Relaxed structures from a DFT study of interstitial Na at the perfect screw dislocation in ZnTe (F-43m)

They can include metastable forms and reference structures, such as a clean host or a free molecule. Learned potentials proposed many of the starting structures, and made any amorphous part.

The defect in the dipole's cell (NaTe288Zn288, charge -3), relaxed in r2SCAN:
577
Lattice="22.9788 -21.1906 2.1604 22.2197 21.1906 -2.162 0 0 17.2967" pbc="T T T"
Zn 32.448 11.061 -0.964
Te 14.903 10.071 -0.886
Zn 29.917 7.602 -0.773
Te 29.924 10.245 -0.773
Zn 17.416 10.924 -0.706
Te 17.423 13.552 -0.691
Te 19.94 6.552 -0.587
Te 27.444 6.647 -0.606
Zn 22.433 7.468 -0.552
Te 22.425 10.118 -0.61
Zn 24.917 11.03 -0.632
Te 24.911 13.683 -0.572
Zn 19.897 14.493 -0.568
Zn 27.397 14.6 -0.649
Te 19.89 17.131 -0.414
Zn 22.348 18.064 -0.369
Te 22.263 20.705 -0.06
Zn 17.644 0.362 0.02
Zn 43.987 0.398 -0.033
Te 15.2 -0.566 0.131
Zn 30.238 -3.049 0.418
Te 6.102 3.159 0.353
Zn 32.235 0.529 0.547
Zn 15.234 -3.181 0.555
Zn 38.692 3.781 0.642
Zn 8.55 4.11 0.637
Te 32.842 -7.477 0.813
Te 8.594 6.729 0.752
Zn 12.748 -6.669 0.99
Te 12.743 -4.035 0.981
Te 36.173 2.958 1.039
Te 11.123 10.148 0.995
Te 35.414 -4.06 1.147
Zn 11.13 7.506 1.107
Zn 33.725 7.475 1.082
Te 33.713 10.146 1.149
Zn 35.373 -6.671 1.161
Zn 13.646 10.977 1.247
Te 10.224 -7.474 1.286
Zn 35.742 0.26 1.274
Te 31.184 6.737 1.346
Te 13.685 2.941 1.395
Te 16.169 6.518 1.429
Zn 28.668 11.099 1.412
Zn 37.929 -3.184 1.461
Zn 31.213 4.096 1.466
Te 18.673 10.053 1.476
Te 26.18 10.174 1.521
Te 28.672 13.75 1.486
Zn 16.172 14.434 1.467
Zn 7.665 -3.078 1.564
Zn 16.178 3.859 1.613
Te 23.694 6.608 1.618
Zn 18.673 7.409 1.555
Zn 26.189 7.518 1.553
Zn 21.162 10.976 1.551
Te 21.161 13.622 1.592
Zn 23.643 14.542 1.607
Te 5.158 -3.937 1.68
Te 28.748 3.087 1.697
Te 21.236 3.036 1.783
Zn 23.721 3.957 1.779
Te 23.623 17.191 1.768
Te 7.421 -0.408 1.982
Zn 28.788 0.401 2.017
Te 26.283 -0.446 2.135
Zn 40.241 0.311 2.076
Zn 21.348 0.398 2.117
Zn 2.478 0.466 2.098
Te 37.926 -0.741 2.233
Te 18.891 -0.531 2.203
Zn 13.816 0.311 2.191
Te 21.601 -18.156 2.524
Zn 24.061 -17.216 2.485
Te 23.977 -4.005 2.481
Zn 18.97 -3.171 2.512
Zn 26.468 -3.071 2.5
Zn 9.68 0.701 2.451
Zn 4.826 4.044 2.53
Te 24.059 -14.569 2.656
Zn 26.54 -13.64 2.699
Te 26.558 -10.997 2.742
Zn 21.511 -10.216 2.731
Te 21.518 -7.566 2.687
Zn 24.009 -6.646 2.654
Te 16.493 -4.079 2.707
Te 31.624 -3.857 2.679
Te 40.04 2.943 2.718
Zn 18.997 -13.797 2.757
Te 19.023 -11.134 2.827
Te 29.074 -7.43 2.767
Zn 16.506 -6.72 2.834
Te 9.864 3.261 2.828
Te 16.511 -14.71 2.917
Zn 29.055 -10.069 2.86
Zn 31.592 -6.498 2.91
Zn 32.18 0.792 2.872
Zn 14.007 -10.222 3.072
Te 14.006 -7.572 3.116
Zn 11.503 -3.086 3.176
Zn 34.197 -3.037 3.248
Zn 34.968 3.975 3.224
Te 34.979 6.637 3.233
Te 12.396 6.581 3.328
Zn 32.45 11.049 3.346
Te 36.632 -7.586 3.359
Te 11.644 -0.491 3.432
Zn 12.441 3.932 3.444
Te 14.906 10.07 3.442
Zn 8.964 -6.57 3.49
Te 34.411 -0.443 3.54
Zn 29.933 7.577 3.534
Te 29.929 10.227 3.544
Te 32.439 3.319 3.625
Zn 14.918 7.428 3.553
Zn 17.417 10.931 3.624
Te 17.424 13.561 3.645
Te 39.157 -4.153 3.682
Te 8.975 -3.909 3.654
Te 19.944 6.548 3.74
Te 27.446 6.648 3.704
Te 22.428 10.114 3.716
Zn 24.919 11.028 3.694
Zn 27.398 14.6 3.674
Te 17.481 2.987 3.838
Zn 27.479 3.987 3.823
Zn 22.436 7.464 3.773
Te 24.913 13.681 3.753
Zn 19.897 14.498 3.758
Zn 41.584 -3.176 3.924
Zn 3.874 -3.075 3.883
Zn 19.969 3.902 3.917
Te 19.884 17.137 3.911
Te 24.979 3.089 3.953
Zn 22.346 18.064 3.956
Te 41.536 -0.541 4.234
Te 3.742 -0.428 4.218
Te 30.103 -0.358 4.214
Zn 25.027 0.445 4.247
Zn 6.168 0.547 4.202
Te 22.573 -0.493 4.308
Zn 17.651 0.361 4.347
Zn 43.962 0.393 4.3
Te 22.267 20.706 4.26
Te 15.205 -0.566 4.457
Te 25.347 -18.089 4.618
Zn 22.71 -3.13 4.616
Zn 20.278 -17.302 4.731
Te 20.228 -4.049 4.687
Te 27.777 -3.922 4.696
Zn 30.286 -2.961 4.733
Te 6.105 3.161 4.676
Zn 22.773 -13.717 4.83
Te 25.292 -7.494 4.829
Zn 20.256 -6.693 4.846
Te 20.292 -14.642 4.893
Te 27.812 -14.509 4.862
Te 22.791 -11.065 4.887
Zn 25.281 -10.139 4.894
Zn 27.793 -6.561 4.896
Zn 15.235 -3.181 4.879
Zn 30.298 -13.593 5.049
Te 30.317 -10.96 5.046
Zn 17.769 -10.243 5.006
Te 17.768 -7.594 4.985
Zn 38.703 3.809 4.971
Zn 8.553 4.113 4.961
Zn 15.271 -13.768 5.116
Te 32.842 -7.471 5.13
Te 8.597 6.733 5.076
Te 15.273 -11.108 5.203
Zn 32.837 -10.11 5.266
Zn 12.748 -6.672 5.312
Te 12.744 -4.036 5.305
Te 11.125 10.156 5.318
Te 36.173 3.04 5.368
Zn 11.132 7.512 5.43
Zn 33.704 7.515 5.429
Zn 35.365 -6.647 5.476
Te 35.393 -4.028 5.46
Te 33.707 10.174 5.483
Te 10.225 -7.482 5.604
Zn 35.826 0.377 5.558
Zn 13.647 10.99 5.567
Te 13.685 2.942 5.718
Te 31.172 6.75 5.692
Zn 28.673 11.095 5.726
Zn 37.907 -3.149 5.775
Zn 31.162 4.107 5.791
Te 16.17 6.519 5.755
Te 18.676 10.054 5.801
Te 26.186 10.167 5.844
Te 28.675 13.747 5.806
Zn 16.169 14.468 5.794
Zn 7.665 -3.078 5.887
Zn 16.177 3.86 5.937
Te 23.701 6.605 5.943
Zn 18.674 7.41 5.879
Zn 26.199 7.508 5.876
Zn 21.164 10.977 5.875
Te 21.164 13.623 5.916
Zn 23.645 14.542 5.931
Te 5.159 -3.937 6.004
Te 28.693 3.148 6.015
Te 21.247 3.035 6.111
Zn 23.737 3.954 6.106
Te 23.624 17.191 6.092
Zn 28.729 0.496 6.245
Te 7.42 -0.408 6.308
Te 26.267 -0.437 6.424
Zn 40.208 0.311 6.406
Zn 2.483 0.468 6.42
Te 18.898 -0.528 6.534
Zn 13.815 0.311 6.514
Zn 21.357 0.399 6.455
Te 37.879 -0.726 6.644
Te 21.597 -18.157 6.846
Zn 24.059 -17.218 6.807
Te 23.983 -3.998 6.8
Zn 18.972 -3.169 6.838
Zn 26.477 -3.066 6.808
Zn 9.678 0.703 6.776
Zn 4.83 4.047 6.853
Te 24.057 -14.57 6.978
Zn 26.538 -13.641 7.022
Te 21.521 -7.561 7.009
Zn 24.013 -6.641 6.974
Te 16.495 -4.076 7.033
Te 31.613 -3.878 7.007
Te 40.039 2.943 7.04
Zn 19.004 -13.788 7.082
Te 26.557 -10.998 7.064
Zn 21.515 -10.211 7.054
Te 29.07 -7.433 7.09
Te 16.516 -14.691 7.241
Te 19.026 -11.126 7.15
Zn 29.054 -10.071 7.181
Zn 16.508 -6.716 7.159
Zn 31.591 -6.516 7.235
Te 9.864 3.262 7.153
Zn 14.008 -10.216 7.398
Te 14.007 -7.566 7.441
Zn 11.503 -3.086 7.498
Zn 34.155 -3.022 7.562
Zn 34.899 3.968 7.566
Te 34.956 6.63 7.562
Te 36.634 -7.57 7.671
Te 34.225 -0.4 7.694
Te 12.397 6.583 7.65
Zn 32.447 11.069 7.68
Zn 8.966 -6.573 7.809
Te 11.643 -0.491 7.754
Zn 12.442 3.933 7.768
Te 14.904 10.077 7.764
Te 32.381 3.213 7.903
Zn 14.917 7.433 7.876
Zn 29.922 7.605 7.867
Te 29.926 10.248 7.873
Zn 17.416 10.935 7.944
Te 39.137 -4.11 8.028
Te 8.976 -3.911 7.975
Te 27.447 6.656 8.043
Te 22.431 10.115 8.038
Zn 24.924 11.027 8.014
Te 17.422 13.567 7.96
Zn 27.403 14.597 7.996
Te 19.946 6.549 8.062
Zn 22.438 7.466 8.095
Te 24.917 13.68 8.075
Zn 19.899 14.496 8.081
Zn 3.875 -3.074 8.207
Te 17.481 2.989 8.16
Zn 19.969 3.903 8.238
Zn 27.486 3.994 8.198
Te 19.888 17.136 8.231
Zn 41.582 -3.174 8.251
Te 24.99 3.09 8.292
Zn 22.349 18.066 8.28
Te 29.848 -0.487 8.448
Te 3.739 -0.428 8.544
Zn 6.165 0.546 8.527
Te 22.607 -0.485 8.639
Te 41.549 -0.53 8.551
Zn 25.079 0.445 8.586
Zn 43.979 0.398 8.619
Te 22.259 20.707 8.589
Zn 17.645 0.363 8.669
Te 15.202 -0.564 8.78
Te 25.351 -18.087 8.939
Zn 22.72 -3.124 8.94
Zn 32.147 0.701 8.908
Te 20.236 -4.045 9.011
Te 27.736 -3.962 9.023
Te 6.103 3.161 9
Zn 20.28 -17.302 9.053
Zn 30.244 -3.053 9.063
Te 20.291 -14.643 9.217
Te 27.815 -14.506 9.184
Zn 22.772 -13.72 9.154
Te 22.786 -11.07 9.212
Zn 25.276 -10.15 9.218
Te 25.277 -7.509 9.153
Zn 20.26 -6.69 9.169
Zn 27.775 -6.593 9.222
Zn 15.235 -3.179 9.203
Zn 17.766 -10.244 9.329
Te 17.771 -7.594 9.309
Zn 38.682 3.79 9.283
Zn 8.551 4.112 9.285
Zn 15.256 -13.776 9.444
Zn 30.3 -13.589 9.373
Te 30.319 -10.954 9.37
Te 8.596 6.732 9.399
Te 15.268 -11.113 9.528
Te 32.847 -7.464 9.458
Zn 32.841 -10.106 9.592
Zn 12.75 -6.665 9.637
Te 12.744 -4.031 9.629
Te 11.126 10.153 9.641
Te 36.142 3.007 9.664
Zn 35.373 -6.64 9.79
Te 35.396 -4.011 9.765
Zn 35.606 0.323 9.785
Zn 11.132 7.51 9.754
Zn 33.712 7.532 9.759
Te 33.71 10.188 9.81
Te 10.225 -7.467 9.932
Zn 13.645 10.995 9.889
Te 13.685 2.943 10.042
Te 31.178 6.776 10.012
Zn 31.22 4.142 10.085
Te 16.17 6.52 10.076
Te 18.677 10.053 10.119
Zn 28.671 11.101 10.06
Te 28.674 13.752 10.135
Zn 16.156 14.464 10.101
Zn 37.895 -3.152 10.175
Zn 7.668 -3.08 10.21
Zn 18.675 7.408 10.201
Zn 26.192 7.521 10.204
Te 26.183 10.176 10.171
Zn 21.166 10.975 10.197
Te 21.166 13.621 10.237
Te 5.163 -3.939 10.326
Zn 16.178 3.86 10.261
Te 23.698 6.609 10.268
Zn 23.648 14.54 10.253
Te 21.24 3.037 10.433
Te 28.756 3.119 10.351
Zn 23.726 3.958 10.43
Te 23.628 17.189 10.412
Te 7.423 -0.409 10.629
Zn 28.782 0.446 10.637
Zn 40.312 0.383 10.74
Zn 2.477 0.467 10.746
Te 37.898 -0.567 10.764
Te 26.295 -0.437 10.79
Zn 13.816 0.312 10.839
Zn 21.351 0.4 10.766
Te 18.893 -0.528 10.852
Zn 24.07 -17.214 11.129
Te 23.983 -3.999 11.129
Zn 26.476 -3.067 11.146
Zn 9.681 0.703 11.098
Te 21.61 -18.152 11.164
Zn 18.973 -3.168 11.159
Zn 32.196 0.855 11.246
Zn 4.827 4.043 11.178
Te 24.062 -14.567 11.301
Zn 26.543 -13.64 11.346
Te 21.521 -7.561 11.334
Zn 24.013 -6.641 11.302
Te 31.607 -3.875 11.335
Zn 18.998 -13.792 11.403
Te 26.558 -10.996 11.389
Zn 21.514 -10.212 11.378
Te 29.07 -7.434 11.415
Te 16.496 -4.074 11.355
Te 40.064 2.989 11.354
Te 19.025 -11.128 11.473
Zn 29.056 -10.073 11.508
Zn 16.511 -6.713 11.482
Te 9.864 3.262 11.476
Te 16.509 -14.702 11.562
Zn 31.589 -6.518 11.565
Zn 14.013 -10.208 11.722
Te 14.01 -7.561 11.764
Zn 11.505 -3.084 11.825
Zn 34.167 -3.083 11.89
Zn 35.012 4.008 11.887
Te 34.985 6.659 11.883
Te 36.622 -7.561 11.996
Te 12.396 6.583 11.975
Zn 32.448 11.062 12.012
Zn 8.966 -6.569 12.14
Te 11.645 -0.489 12.08
Te 34.387 -0.475 12.12
Zn 12.441 3.933 12.092
Te 14.903 10.076 12.083
Zn 14.916 7.433 12.197
Zn 29.923 7.593 12.199
Te 29.927 10.24 12.202
Te 39.138 -4.106 12.347
Te 8.977 -3.908 12.303
Te 32.455 3.352 12.272
Zn 17.415 10.933 12.259
Zn 24.919 11.029 12.343
Te 17.421 13.565 12.267
Zn 27.399 14.601 12.323
Te 19.944 6.549 12.386
Te 27.444 6.654 12.361
Zn 22.436 7.466 12.421
Te 22.428 10.116 12.364
Te 24.914 13.682 12.402
Zn 19.898 14.497 12.399
Zn 3.879 -3.075 12.529
Te 17.481 2.988 12.485
Zn 27.484 3.993 12.488
Te 19.891 17.137 12.547
Zn 41.592 -3.168 12.563
Te 24.985 3.093 12.606
Zn 19.968 3.903 12.565
Zn 22.352 18.064 12.598
Te 30.117 -0.366 12.843
Zn 6.169 0.546 12.848
Te 41.526 -0.537 12.893
Te 3.744 -0.429 12.864
Zn 43.96 0.401 12.946
Zn 25.031 0.451 12.9
Te 22.268 20.707 12.901
Te 22.577 -0.49 12.957
Zn 17.65 0.362 12.994
Te 15.205 -0.564 13.105
Zn 36.733 0.185 13.132
Te 25.347 -18.089 13.266
Te 20.231 -4.045 13.335
Te 27.774 -3.922 13.348
Zn 22.714 -3.127 13.265
Te 6.103 3.159 13.325
Zn 20.309 -17.279 13.368
Zn 30.284 -2.987 13.402
Te 20.302 -14.626 13.538
Te 27.812 -14.51 13.509
Zn 22.783 -13.708 13.476
Te 22.794 -11.059 13.535
Zn 25.285 -10.136 13.542
Te 25.293 -7.491 13.478
Zn 20.26 -6.689 13.494
Zn 27.794 -6.564 13.547
Zn 15.236 -3.18 13.527
Te 17.772 -7.589 13.633
Zn 38.72 3.843 13.618
Zn 8.551 4.11 13.61
Zn 30.298 -13.595 13.698
Te 30.317 -10.963 13.695
Zn 17.774 -10.237 13.653
Te 8.595 6.73 13.725
Zn 15.28 -13.756 13.766
Te 32.842 -7.478 13.782
Te 15.277 -11.098 13.851
Zn 32.838 -10.117 13.916
Te 36.266 2.905 13.891
Zn 12.75 -6.668 13.964
Te 12.745 -4.033 13.954
Te 11.122 10.15 13.968
Zn 35.362 -6.634 14.125
Te 35.376 -4.017 14.127
Zn 11.13 7.507 14.079
Zn 33.723 7.505 14.095
Te 33.711 10.166 14.139
Zn 13.644 10.984 14.213
Te 10.225 -7.473 14.26
Te 31.178 6.762 14.347
Na 32.604 0.844 14.417
Te 13.683 2.942 14.366
Te 16.168 6.52 14.399
Te 18.672 10.056 14.441
Zn 28.667 11.101 14.383
Zn 16.168 14.426 14.428
Zn 37.906 -3.158 14.488
Zn 7.666 -3.078 14.536
Zn 31.181 4.135 14.487
Zn 18.671 7.411 14.523
Zn 26.193 7.511 14.531
Te 26.182 10.169 14.496
Zn 21.161 10.978 14.52
Te 28.672 13.751 14.459
Zn 16.175 3.86 14.584
Te 23.697 6.607 14.593
Te 21.16 13.624 14.56
Zn 23.642 14.543 14.578
Te 5.16 -3.936 14.652
Te 28.711 3.14 14.67
Te 23.623 17.192 14.738
Te 21.245 3.037 14.759
Zn 23.733 3.956 14.756
Zn 28.732 0.475 14.906
Te 7.419 -0.408 14.955
Te 26.27 -0.441 15.075
Zn 40.202 0.269 15.099
Zn 21.355 0.4 15.102
Zn 2.484 0.468 15.064
Te 18.896 -0.529 15.181
Zn 13.814 0.311 15.162
Te 37.823 -0.689 15.254
Zn 9.678 0.701 15.424
Te 21.596 -18.152 15.494
Zn 24.06 -17.218 15.456
Te 23.982 -3.998 15.45
Zn 18.972 -3.169 15.486
Zn 26.476 -3.071 15.466
Zn 4.826 4.044 15.502
Te 24.056 -14.571 15.626
Zn 24.014 -6.64 15.624
Zn 19.019 -13.777 15.732
Zn 26.538 -13.644 15.67
Te 26.554 -11.001 15.713
Zn 21.52 -10.207 15.704
Te 21.523 -7.558 15.658
Te 29.063 -7.442 15.74
Te 16.495 -4.077 15.681
Te 31.602 -3.899 15.663
Te 40.038 2.932 15.687
Te 19.032 -11.118 15.799
Zn 29.05 -10.079 15.83
Zn 16.509 -6.717 15.809
Te 9.863 3.261 15.801
Te 16.533 -14.672 15.888
Zn 31.583 -6.534 15.886
Zn 14.011 -10.218 16.05
Te 14.008 -7.568 16.091
Zn 11.503 -3.085 16.149
Zn 34.961 3.826 16.174
Te 34.98 6.532 16.185
Te 36.626 -7.578 16.319
Zn 34.141 -3.064 16.284
Te 12.395 6.58 16.3
Te 11.643 -0.49 16.403
Zn 12.441 3.93 16.417
Zn 8.964 -6.569 16.464
Te 34.289 -0.493 16.52
Zn 14.916 7.429 16.523
Te 39.168 -4.157 16.649
Te 8.975 -3.908 16.627
Te 32.413 3.148 16.568
Te 17.478 2.989 16.807
Zn 41.599 -3.181 16.893
Zn 3.874 -3.074 16.855
Te 24.987 3.088 16.937
Zn 19.965 3.905 16.885
Zn 27.487 3.983 16.851
Te 29.878 -0.484 17.106
Te 41.567 -0.548 17.206
Te 3.738 -0.428 17.19
Zn 25.073 0.444 17.236
Zn 6.164 0.545 17.175
Te 22.602 -0.487 17.284
Te 25.347 -18.089 17.59
Zn 22.717 -3.126 17.59
Zn 20.273 -17.309 17.708
Te 20.233 -4.048 17.659
Te 27.732 -3.966 17.675
Te 27.811 -14.509 17.834
Zn 22.772 -13.723 17.804
Te 25.275 -7.512 17.803
Zn 20.257 -6.693 17.819
Te 20.293 -14.647 17.867
Te 22.786 -11.073 17.861
Zn 25.275 -10.153 17.868
Zn 27.772 -6.596 17.874
Zn 30.297 -13.594 18.022
Te 30.314 -10.961 18.02
Zn 17.762 -10.251 17.98
Te 17.768 -7.6 17.958
Zn 15.255 -13.793 18.094
Te 15.265 -11.127 18.177
Zn 32.835 -10.115 18.243
